Simulation summary

PET-OMat-S (machine-learned potential) run on K2SnBrI3 [I4mm, tetragonal] (remark: without LO-TO splitting) finished: highest optical phonon frequency at Γ = 125 cm-1